La<sub>2</sub>Ag<sub>4</sub>ZnGa<sub>3</sub> [P-4m2, No. 115], neutral V<sub>Ga</sub> center (4-fold site), 30-atom supercell, elemental reference states | DFT (r2SCAN) | defect formation energy 1.4 eV